Simulation summary

| formula | symmetry | case | theory | remark | result |
|---|---|---|---|---|---|
| MoW | Cmmm | neutral Hᵢ, 32-atom cell | r2SCAN | - | density of states within about 0.4 eV of the Fermi level 0.515 states/eV per atom |
| CuBa₂HgO₄ | P4/mmm | Bi(Cu), 1 in 4 | r2SCAN | doubtful | density of states within about 0.4 eV of the Fermi level 0.223 states/eV per atom |
| Sn6Ge5Si | P1 | neutral H interstitial, 24-atom cell | r2SCAN | doubtful | density of states within about 0.4 eV of the Fermi level 0.139 states/eV per atom |
| Mo₂Nb₂Se₅Te₃ | Pm | neutral V(Mo) (site 1 of 2), 24-atom cell | r²SCAN+rVV10 | doubtful: the average over energy may be far from the value at the Fermi level itself, and can even change the other way | density of states within about 0.4 eV of the Fermi level 0.621 states/eV per atom |
| Sr2Cu6P5 | Fmmm | As substituting for P (site 3 of 3), 1 in 10 | PBE+D3 | - | density of states within about 0.4 eV of the Fermi level 0.222 states/eV per atom |
| TaAsBr | - | Ge(As) in a sheet, 25% Ge | r2SCAN | - | density of states within about 0.4 eV of the Fermi level 0.499 states/eV per atom |
| Ni6TlAlN2 | P4/mmm | - | r2SCAN | - | density of states within about 0.4 eV of the Fermi level 0.486 states/eV per atom; shear modulus (Hill average) 66.11 GPa; Young's modulus (Hill average) 178.8 GPa; elastic constant C11 323.9 GPa; elastic constant C12 144.2 GPa; elastic constant C13 145.6 GPa |
| CoMnB₄ | Pmm2 | Ga(Co), 1 in 4 | r2SCAN | - | density of states within about 0.4 eV of the Fermi level 0.345 states/eV per atom |
| Sb4Sn3Ge5 | P2 | - | PBE | - | density of states within about 0.4 eV of the Fermi level 0.484 states/eV per atom |
| BiInAg₂Li₄ | R3m | neutral V(Ag) (next to 1 Bi, 3 In and 10 Li), 32-atom cell | revPBE+D3(BJ) | - | density of states within about 0.4 eV of the Fermi level 0.266 states/eV per atom |
| Mo₆C₅ | C2/m | P(C) (site 2 of 3), 1 in 15 | r2SCAN | - | density of states within about 0.4 eV of the Fermi level 0.564 states/eV per atom |
| InGaPSb | P3m1 | Sn substituting for Ga, under +2% of biaxial strain in the (0001) plane (on the ordered crystal's own axes), 1 in 9 | r²SCAN+rVV10+SOC | - | density of states within about 0.4 eV of the Fermi level 0.170 states/eV per atom |